Calculated properties

BSCl [Pnma] by r2SCAN+rVV10 shifted to the HSE06 gap → refractive index extrapolated to infinite wavelength 2.12, optical permittivity ε_opt 4.48, refractive index at a wavelength of 589 nm 2.17, Δn(λ → ∞) 0.095, birefringence value (Δn) at λ = 589 nm 0.112, Abbe's number 30
Rb4RhO4 [I4/m] by r2SCAN shifted to the HSE06 gap → refractive index extrapolated to infinite wavelength 1.88, optical permittivity ε_opt 3.53, refractive index at a wavelength of 589 nm 2.02, Δn(λ → ∞) 0.312, birefringence value (Δn) at λ = 589 nm 0.420, direct absorption onset at α = 1 μm⁻¹ 2.71 eV
Ca2CmNbO6 [Pc] by r2SCAN shifted to the HSE06 gap → refractive index extrapolated to infinite wavelength 2.03, optical permittivity ε_opt 4.13, refractive index at a wavelength of 589 nm 2.07, Δn(λ → ∞) 0.041, birefringence value (Δn) at λ = 589 nm 0.045, Abbe's number 35
BaPbO2 [P21/c] by r2SCAN shifted to the HSE06 gap → refractive index extrapolated to infinite wavelength 2.24, optical permittivity ε_opt 5.04, refractive index at a wavelength of 589 nm 2.37, Δn(λ → ∞) 0.042, birefringence value (Δn) at λ = 589 nm 0.037, Abbe's number 12
K2Tl2SnCl6 [C2/m] by r2SCAN+rVV10 shifted to the HSE06 gap → refractive index extrapolated to infinite wavelength 1.89, optical permittivity ε_opt 3.58, refractive index at a wavelength of 589 nm 1.97, Δn(λ → ∞) 0.059, birefringence value (Δn) at λ = 589 nm 0.085, Abbe's number 16
Tl2SrZnF6 [C2/m] by r2SCAN shifted to the HSE06 gap → refractive index extrapolated to infinite wavelength 1.73, optical permittivity ε_opt 3.01, refractive index at a wavelength of 589 nm 1.76, Δn(λ → ∞) 0.008, birefringence value (Δn) at λ = 589 nm 0.009, Abbe's number 35
PbNbF7 [P21/m] by r2SCAN shifted to the HSE06 gap → refractive index extrapolated to infinite wavelength 1.73, optical permittivity ε_opt 2.99, refractive index at a wavelength of 589 nm 1.75, Δn(λ → ∞) 0.013, birefringence value (Δn) at λ = 589 nm 0.014, Abbe's number 46
YAlS3 [R-3] by r2SCAN shifted to the HSE06 gap → refractive index extrapolated to infinite wavelength 2.47, optical permittivity ε_opt 6.09, refractive index at a wavelength of 589 nm 2.61, Δn(λ → ∞) 0.008, birefringence value (Δn) at λ = 589 nm 0.017, Abbe's number 13
Ra3As2S8 [P-3m1] by r2SCAN+rVV10 shifted to the HSE06 gap → refractive index extrapolated to infinite wavelength 2.25, optical permittivity ε_opt 5.04, refractive index at a wavelength of 589 nm 2.35, Δn(λ → ∞) 0.039, birefringence value (Δn) at λ = 589 nm 0.023, direct absorption onset at α = 1 μm⁻¹ 2.76 eV
K2CrHf2Se6 [C2/m] by r2SCAN+rVV10 shifted to the HSE06 gap → refractive index extrapolated to infinite wavelength 2.67, optical permittivity ε_opt 7.13, Δn(λ → ∞) 0.708, birefringence value (Δn) at λ = 589 nm 1.883, direct absorption onset at α = 1 μm⁻¹ 1.38 eV, computed blueshift of the absorption onset from the bandgap 0.11 eV
CeCrTiO6 [P42nm] by r2SCAN+U shifted to the HSE06 gap → refractive index extrapolated to infinite wavelength 2.61, optical permittivity ε_opt 6.84, refractive index at a wavelength of 589 nm 3.09, Δn(λ → ∞) 0.196, birefringence value (Δn) at λ = 589 nm 0.772, direct absorption onset at α = 1 μm⁻¹ 1.80 eV
Li2BaSnS4 [I-42m] by r2SCAN shifted to the HSE06 gap → refractive index extrapolated to infinite wavelength 2.15, optical permittivity ε_opt 4.64, refractive index at a wavelength of 589 nm 2.24, Δn(λ → ∞) 0.014, birefringence value (Δn) at λ = 589 nm 0.020, Abbe's number 18